formula	symmetry	method	remark	formation energy [eV per atom]
BaSbBiO6	P312	r²SCAN+D3(BJ)-ATM	-	-1.81
Hf2Zr2Se5Te3	Pm	vdW-DF-cx	doubtful: it includes the strain energy of another functional's geometry	-1.15
Cu4Mg2SiGeS8	Pm	hybrid DFT (HSE06)	-	-0.80
Sr2Nb2O7	Cmc21	SevenNet-0 (machine-learned potential)	-	-2.89
AlB3N3As	R3m	BEEF-vdW	-	-0.37
CGe2Si2	R3m	r²SCAN+rVV10	doubtful: it includes the strain energy of another functional's geometry	0.39
CuHg2AlSe4	I-4	r²SCAN+D3(BJ)-ATM	-	-0.50
ScTiO	P4/nmm	SevenNet-0 (machine-learned potential)	-	-1.97
ZrSn3S7Se	P3m1	rVV10	-	-0.77
CaCdH2O2F2	Pm	SevenNet-0 (machine-learned potential)	-	-2.11
BeAgAuSiS4	I-4	DFT (r2SCAN)	-	-0.59
Hf3Zr	Pm-3m	hybrid DFT (HSE06)	-	0.11
Cu2InAlS2Se2	C2	DFT-PBEsol	-	-0.58
LaInS3	Pnma	mBEEF	-	-1.53
TaMn4Ru	F-43m	BEEF-vdW	-	-0.11
HfTiAl4	F-43m	MS-B86bl	-	-0.38
Sb3AsO4F4	P1	rev-vdW-DF2	doubtful: it includes the strain energy of another functional's geometry	-1.83
Cu2HgO3	R-3m	hybrid DFT (HSE06)	doubtful: the run may have ended in a false, metastable or unconverged electronic or spin state	-0.10
Mg3CdSTe3	R3m	DFT-PBEsol	-	-0.81
Sr2CaMg3	P4/mmm	DFT (r2SCAN)	-	-0.06
lithium aluminum selenide (LiAlSe2)	P-4m2	r²SCAN+D3(BJ)	-	-1.23
RbZnI3	Cmc2_1	WC	doubtful: it includes the strain energy of another functional's geometry	-1.11
VFe4AlPb2	R-3m	DFT-PBEsol	-	0.30
Hf3ZrPd6Ag2	I4mm	SevenNet-0 (machine-learned potential)	-	-0.63